## Al3Ni3Co (space group Imm2), (1 0 0) surface, 4.0 Å film
EAM (force field) results
surface energy: 2.37 J/m2

## In2STe2 (space group Imm2), (1 0 0) surface, 6.5 Å film
PBEsol results
surface energy: 0.40 J/m2

## AlPd6La2 (space group R-3m), (0001) surface, 17.4 Å film
PET-OMat-S (machine-learned potential) results
surface energy: 0.83 J/m2

## orthorhombic barium vanadium trisulfide, (1 1 0) surface, 5.7 Å film
MACE-MPA-0 (machine-learned potential) results
remark: doubtful
surface energy: 0.29 J/m2

## Al3Fe3Mn2 (space group Immm), (0 1 0) surface, 7.9 Å film
PBEsol results
remark: doubtful
surface energy: 2.61 J/m2

## Bi2TbLi3 (space group P-3m1), (11-20) surface, 9.2 Å film
SevenNet-0 (machine-learned potential) results
surface energy: 0.57 J/m2

## NiZrB4 (space group Cmmm), (0 1 0) surface, 9.1 Å film
r2SCAN results
surface energy: 2.67 J/m2

## WMg3O6 (space group P2_1/c), (0 0 1) surface, 11.3 Å film
LAK results
remark: doubtful: it includes the strain energy of another functional's geometry
surface energy: 1.35 J/m2

## Zn4Sc5Mg (space group P4/mmm), (1 0 1) surface, 9.7 Å film
PBEsol results
surface energy: 1.53 J/m2

## Ir3Si (space group I4/mcm), (1 0 1) surface, 8.7 Å film
r2SCAN results
surface energy: 2.45 J/m2

## gallium(III) antimonide (space group I-4m2), (1 0 0) surface, 10.9 Å film
SevenNet-l3i5 (machine-learned potential) results
surface energy: 0.17 J/m2

## GaNiY (space group Pnma), (0 1 0) surface, 4.2 Å film
rev-vdW-DF2 results
remark: doubtful: it includes the strain energy of another functional's geometry
surface energy: 1.55 J/m2